Computed values

At the r²SCAN-D4//ωB97X-D3(BJ) level, the gas-phase dissociative electron attachment e⁻ + AsHBr → AsH⁻ + Br (remark: not checked against measurements) shows an E$_{th}$ (thermochemical, 0 K) of 1.66 eV.
At the B2GP-PLYP-D3(BJ)//ωB97X-D3(BJ) level, the gas-phase ion-pair formation e⁻ + InMe2(OiPr) → InMe(OiPr)⁺ + CH3⁻ + e⁻ (remark: not checked against measurements) shows an E$_{th}$ (thermochemical, 0 K) of 8.92 eV.
At the CCSD(T)//ωB97X-D3(BJ) level, the ZrClI⁻ + Cl dissociation channel of electron attachment to an isolated ZrCl$_{2}$I molecule (remark: not checked against measurements; a ground state's spin is unsure) shows an E$_{th}$ (thermochemical, 0 K) of 3.59 eV.
At the r²SCAN-D4//ωB97X-D3(BJ) level, H⁺ fragment ion production via e⁻ + SiHClBr$_{2}$ → SiClBr$_{2}$ + H⁺ + 2e⁻ in the gas phase (remark: not checked against measurements) shows an E$_{th}$ (thermochemical, 0 K) of 17.17 eV.
At the B2GP-PLYP-D3(BJ)//ωB97X-D3(BJ) level, the gas-phase dissociative electron attachment e⁻ + Te(SiMe3) → Te⁻ + SiMe3 (remark: not checked against measurements) shows an E$_{th}$ (thermochemical, 0 K) of 1.08 eV.
At the B2GP-PLYP-D3(BJ)//ωB97X-D3(BJ) level, the gas-phase dissociative electron attachment e⁻ + SiCl2(NMe3) → SiCl2⁻ + NMe3 (remark: not checked against measurements) shows an E$_{th}$ (thermochemical, 0 K) of 0.05 eV.
At the B2GP-PLYP-D3(BJ)//ωB97X-D3(BJ) level, the gas-phase ion-pair formation e⁻ + RhH(chd) → Rh(chd)⁺ + H⁻ + e⁻ (chd: 1,3-cyclohexadiene) (remark: not checked against measurements) shows an E$_{th}$ (thermochemical, 0 K) of 8.17 eV.
According to B2GP-PLYP-D3(BJ)//ωB97X-D3(BJ), the gas-phase ion-pair formation e⁻ + SiMe2(SMe) → SiMe2⁺ + SMe⁻ + e⁻ (remark: not checked against measurements) has an E$_{th}$ (thermochemical, 0 K) of 8.65 eV.
According to ωB97M-V//ωB97X-D3(BJ), the dissociation of gas-phase SnF$_{4}$(CO) on electron capture into neutral F and a loose fragment complex of overall formula SnF$_{3}$(CO)⁻ (remark: not checked against measurements) has an E$_{th}$ (thermochemical, 0 K) of 0.48 eV.
At the B2GP-PLYP-D3(BJ)//ωB97X-D3(BJ) level, the gas-phase EI fragmentation CHFCl + e⁻ → [CHCl]⁺ + F + 2e⁻ (remark: not checked against measurements) shows an E$_{th}$ (thermochemical, 0 K) of 13.87 eV.
According to r²SCAN-D4//ωB97X-D3(BJ), the gas-phase EI fragmentation CoCl$_{2}$(NH$_{3}$) + e⁻ → [CoCl(NH$_{3}$)]⁺ + Cl + 2e⁻ (remark: not checked against measurements) has an E$_{th}$ (thermochemical, 0 K) of 11.15 eV.
At the B2GP-PLYP-D3(BJ)//ωB97X-D3(BJ) level, the gas-phase dissociative ionization e⁻ + Hf(NMe2)3(OEt) → Hf(NMe2)3⁺ + OEt + 2 e⁻ (remark: not checked against measurements; a structure keeps a stray imaginary mode) shows an E$_{th}$ (thermochemical, 0 K) of 10.53 eV.
According to B2GP-PLYP-D3(BJ)//ωB97X-D3(BJ), the gas-phase ion-pair formation e⁻ + C2H5Br → CH3CHBr⁺ + H⁻ + e⁻ (parent molecule: bromoethane) (remark: not checked against measurements) has an E$_{th}$ (thermochemical, 0 K) of 11.32 eV.
At the ωB97M-V//ωB97X-D3(BJ) level, the gas-phase dissociative ionization e⁻ + CHFClI → CFClI + H⁺ + 2 e⁻ shows an E$_{th}$ (thermochemical, 0 K) of 17.51 eV.
At the CCSD(T)//ωB97X-D3(BJ) level, the WF$_{2}$⁻ + Cl dissociation channel of electron attachment to an isolated WF$_{2}$Cl molecule (remark: not checked against measurements; a ground state's spin is unsure) shows an E$_{th}$ (thermochemical, 0 K) of 2.82 eV.
At the r²SCAN-D4//ωB97X-D3(BJ) level, the Zn(SH)⁺ + SH + 2e⁻ channel in electron ionization of gas-phase Zn(SH)$_{2}$ (remark: not checked against measurements) shows an E$_{th}$ (thermochemical, 0 K) of 11.86 eV.